First-principles data

Within SCAN, a neutral Ti-on-Pt antisite (site 3 of 7) in TiPt7Si8 (Pm) (32-atom cell, from the pure elements) (remark: doubtful: it includes the strain energy of another functional's geometry) is found to have a ΔEf of 0.54 eV. A (100) slab of Pt2NiTe3 (about 8 Å thick (on the ordered crystal's own axes)) was studied in DFT-PBEsol, where its work function φ equals 4.79 eV. Within MACE-MPA-0 (machine-learned potential), In2Al3As2P3 (Cm) is found to have a formation energy from the elements of -0.42 eV/atom. Within DFT-r2SCAN, the (100) surface of InBAlAs3 (Imm2) (9.6 Å film) is found to have a surface energy γ of 0.60 J/m^2. CaBe2As2 (No. 164) was studied in SCAN (remark: doubtful: it includes the strain energy of another functional's geometry), where its formation energy from the elements equals -0.73 eV/atom. Within DFT-r2SCAN, a (11-20)-oriented surface of LaAgO2 (No. 194) (3.8 Å film) is found to have a CBM depth below vacuum of 1.75 eV. Within DFT-PBEsol, TaHf5CN5 (No. 156) is found to have a near-Fermi-level density of states (DOS, window half-width ≈ 0.4 eV) of 0.284 states/eV per atom. Within MACE-MPA-0+D3(BJ) (machine-learned potential), a neutral selenium-site vacancy (site 2 of 4) in MoSSe (No. 156) (36-atom cell, from the pure elements) is found to have a ΔEf of 2.64 eV.